Simulation summary

[r2SCAN+D4] Sr5MgSe4S2 (C2/m) (remark: doubtful: it includes the strain energy of another functional's geometry): formation energy referenced to the C2/m phases of Sr5MgS6 and Sr5MgSe6 = 7.293 meV per atom